Computed values

A Pd atom occupying a Ti lattice site in rutile TiO2 (P42/mnm) (charge +2, spin 1, about Cs symmetry, nucleus: O with 3 Ti at 1.91 to 2.10 Å, 2.7 Å from the atom with the most spin) was studied in r2SCAN on HSE06 geometries (remark: a lower, rearranged state exists; in a test radical the isotropic part was over 25% off the all-electron value), where its isotropic ¹⁷O hyperfine coupling a equals -8.04 MHz and its axial ¹⁷O hyperfine coupling b (A∥ = a + 2b) equals 3.56 MHz.